DFT results

We ran r2SCAN on Ge at the Σ3 (112)[1-10] symmetric tilt grain boundary in fcc Ir (substituting on the most open Ir site, one solute atom per 0.72 nm²) (remark: this method missed its lab check) and found that its segregation energy ΔE_seg from a bulk Ir substitutional site (negative if bound) is -0.38 eV.